Computed values

Calculations on a sheet of AgAs2BiSe6 with revTPSS (remark: doubtful) yield an ionization potential of 5.8 eV.